DFT results

[GFN1-xTB (tight binding)] Mo3SnS8 (P-6m2, no. 187) (remark: doubtful: it relaxed to a cell whose proportions differ from the given one's by over 8%; without LO-TO splitting): highest-frequency Γ mode without LO–TO splitting = 401 cm^-1
[EAM (force field)] hcp Ag (P63/mmc), -3.6% biaxial strain in the (0001) plane (remark: without LO-TO splitting): highest-frequency Γ mode without LO–TO splitting = 170 cm^-1